Within TASK, ordered BeSn$_{0.5}$Si$_{0.5}$As$_{2}$ in I$\bar{4}$, no. 82 is found to have a theoretical band gap of 1.22 eV.
ordered AlSeBr$_{0.25}$Cl$_{0.25}$I$_{0.5}$ in P1, no. 1 was studied in evGW0@PBEsol, where its theoretical band gap equals 3.67 eV.
ordered InAs$_{0.8}$Sb$_{0.2}$ in R3m, no. 160 (at 2 GPa) was studied in PBEsol, where its theoretical band gap equals 0.00 eV.
ordered AlP$_{0.25}$As$_{0.5}$Sb$_{0.25}$ in I$\bar{4}$2m, no. 121 (under uniaxial strain of +3% in the [100] direction) was studied in DD-RSH-CAM, where its theoretical band gap equals 1.70 eV.